Computed values

Within DFT-PBEsol, a germanium dopant on an indium site (Ge_In) in wolframite-type VInO4 in P2/c (on 1 of 4 sublattice sites) is found to have a substitution energy of 0.57 eV.